Rb₄SnSiSe₆ (#1) by HSE06 -> calculated lowest direct bandgap 2.79 eV, calculated band gap in the presence of spin-orbit coupling 2.77 eV, calculated minimum direct band gap with spin-orbit coupling 2.78 eV
La₃ZnAlS₇ (#173) by r2SCAN -> calculated lowest direct bandgap 2.94 eV
Na5CeO5 (C2/m) by HSE06 -> calculated lowest direct bandgap 0.48 eV
NaV₃O₆ (#2) by HSE06 -> calculated lowest direct bandgap 1.70 eV
C₄H₈Cl₄O₂Re (#15) by r2SCAN+rVV10 -> calculated lowest direct bandgap 1.30 eV, calculated band gap in the presence of spin-orbit coupling 1.19 eV
Rb₂KCrI₆ (#148) by HSE06 -> calculated lowest direct bandgap 2.19 eV, calculated band gap in the presence of spin-orbit coupling 1.81 eV
K₄U₃Si₄O₁₇ (#12) by HSE06 -> calculated lowest direct bandgap 2.60 eV
Ca2MnGeO6 (P21/c) by HSE06 -> calculated lowest direct bandgap 2.71 eV
Lu2CBr2 (P-3m1) by HSE06 -> calculated lowest direct bandgap 1.81 eV, calculated band gap in the presence of spin-orbit coupling 1.52 eV
KPaOS₂ (#123) by r2SCAN -> calculated lowest direct bandgap 1.67 eV, calculated band gap in the presence of spin-orbit coupling 1.40 eV
CsHgNiF₆ (#74) by HSE06 -> calculated lowest direct bandgap 3.33 eV, calculated band gap in the presence of spin-orbit coupling 3.32 eV
Sc₂At₃ (#12) by r2SCAN+rVV10 -> calculated lowest direct bandgap 0.78 eV, calculated band gap in the presence of spin-orbit coupling 0.46 eV, calculated minimum direct band gap with spin-orbit coupling 0.76 eV
Fe₅W(PO₄)₆ (#1) by HSE06 -> calculated lowest direct bandgap 1.95 eV
SrCaSn2S4 (P2/m) by HSE06 -> calculated lowest direct bandgap 1.76 eV, calculated band gap in the presence of spin-orbit coupling 1.72 eV, calculated minimum direct band gap with spin-orbit coupling 1.72 eV
Na2Ta2(P2O7)3 (P63/m) by HSE06 -> calculated lowest direct bandgap 5.22 eV, calculated band gap in the presence of spin-orbit coupling 5.17 eV, calculated minimum direct band gap with spin-orbit coupling 5.17 eV
C₁₁H₈IN₃O (#2) by r2SCAN+rVV10 -> calculated lowest direct bandgap 2.26 eV, calculated band gap in the presence of spin-orbit coupling 2.21 eV
BaCl₄ (#2) by HSE06 -> calculated lowest direct bandgap 4.00 eV, calculated band gap in the presence of spin-orbit coupling 3.94 eV
Cs₃KAu₂Sb₂ (#6) by HSE06 -> calculated lowest direct bandgap 1.54 eV, calculated band gap in the presence of spin-orbit coupling 1.45 eV, calculated minimum direct band gap with spin-orbit coupling 1.49 eV
Ca₃Rh₂(SeO₃)₆ (#167) by HSE06 -> calculated lowest direct bandgap 3.63 eV, calculated band gap in the presence of spin-orbit coupling 3.59 eV
C₁₆H₁₁N₅S₂ (#2) by HSE06 -> calculated lowest direct bandgap 2.73 eV, calculated band gap in the presence of spin-orbit coupling 2.72 eV
LiCaPaF₈ (#82) by HSE06 -> calculated lowest direct bandgap 6.50 eV, calculated band gap in the presence of spin-orbit coupling 6.13 eV, calculated minimum direct band gap with spin-orbit coupling 6.14 eV
FeCH3PO3·H2O (P21) by r2SCAN+rVV10 -> calculated lowest direct bandgap 1.38 eV
RbCeMnO₄ (#74) by HSE06 -> calculated lowest direct bandgap 2.27 eV
ZnMnIrO₆ (#163) by HSE06 -> calculated lowest direct bandgap 1.72 eV
Na6MgO4 (P63mc) by HSE06 -> calculated lowest direct bandgap 3.75 eV, calculated band gap in the presence of spin-orbit coupling 3.74 eV
TlCuAlF₆ (#5) by HSE06 -> calculated lowest direct bandgap 4.07 eV, calculated band gap in the presence of spin-orbit coupling 3.99 eV
NaHg₂F₅ (#63) by HSE06 -> calculated lowest direct bandgap 3.49 eV, calculated band gap in the presence of spin-orbit coupling 3.10 eV, calculated minimum direct band gap with spin-orbit coupling 3.37 eV
La₂PrNdO₄Se₃ (#38) by HSE06 (remark: 4f levels left out) -> calculated lowest direct bandgap 2.34 eV
Sr₂EuPtO₆ (#14) by HSE06 -> calculated lowest direct bandgap 0.96 eV
C15H9Cl2NO3 (P-1) by HSE06 -> calculated lowest direct bandgap 2.90 eV, calculated band gap in the presence of spin-orbit coupling 2.71 eV
Cs₂AlF₅ (#31) by HSE06 -> calculated lowest direct bandgap 8.12 eV, calculated band gap in the presence of spin-orbit coupling 8.08 eV
Li₂Ba₂PuO₆ (#166) by HSE06 -> calculated lowest direct bandgap 2.70 eV